Simulation summary

Task: estimate the PET-MAD-S 1.6 (machine-learned potential) result for Nb5C2N3 (R-3m) (-1% biaxial strain in the (10-10) plane).
Answer: volume 11.1 Å³/atom